Computed values

Compound	Symmetry	Theory	Remark	Bulk elastic modulus [GPa]	experiment
AlGa3P2As2	Pm, No. 6	DFT (PBEsol)	-	78	-
simple cubic Ge	-	DFT (PBE)	-	69	Ge (phase not stated): bulk modulus 77 GPa (powder, from equation-of-state fit, energy-dispersive X-ray diffraction)
Cd4Zn4S6TeSe	Fmm2	Stillinger-Weber (force field)	-	69	-
Ga2AlPSb2	P3m1, No. 156	PET-OMAD-S (machine-learned potential)	-	56	-
ordered Sn0.5Si0.5O2	C2221, No. 20	DFT (PBE)	-	13	-
Co2Ag2Al3	Cm, No. 8	EAM (force field)	doubtful: it relaxed to a cell whose proportions differ from the given one's by over 8%	127	-
NaH4PO5	P21/m, No. 11	SevenNet-0+D3(BJ) (machine-learned potential)	-	38	-
ZrTa5Au2	P-4m2, No. 115	PET-MAD-S 1.6 (machine-learned potential)	-	156	-